According to r2SCAN+rVV10, CaScSb (I4/mmm) has a magnitude of the Sc quadrupole coupling constant of 18.2 MHz, a position of the highest-frequency peak in the scandium NQR spectrum of 3.72 MHz, a principal EFG component Vzz at the Sb site of -0.32 ×10²¹ V/m², a η of the EFG at Sb of 0.00, a magnitude of the Sb quadrupole coupling constant of 4.22 MHz and a position of the highest-frequency peak in the antimony NQR spectrum of 1.27 MHz.
At the r2SCAN meta-GGA level, ZrTiRh (Imma) shows a Zr 4d partial density of states at the Fermi level per eV per Zr atom of 0.77, a Ti 3d partial density of states at the Fermi level per eV per Ti atom of 0.93 and a Rh 4d partial density of states at the Fermi level per eV per Rh atom of 0.21.
According to r2SCAN+rVV10 shifted to the HSE06 gap, C14H16N2O8Zn (P-1) has a static refractive index n(0) of 1.87, a clamped-ion dielectric permittivity ε(∞) of 3.49, a n(589 nm) of 1.99, a zero-frequency electronic birefringence Δn(0) of 0.657, a birefringence at a wavelength of 589 nm of 0.900 and a direct absorption onset at α = 1 μm⁻¹ of 3.06 eV.
At the r2SCAN meta-GGA level, HfNiRuGa (F-43m) (remark: metallic, and in good metals electrons carry most of the heat) shows a Pugh's ratio B/G of 4.64, a longitudinal sound velocity vL of 4.57 km s⁻¹, a transverse speed of sound of 1.87 km s⁻¹, a mean acoustic wave velocity of 2.12 km s⁻¹, a Debye temperature θD of 258 K and a minimum lattice thermal conductivity κ_min of 0.77 W m⁻¹ K⁻¹.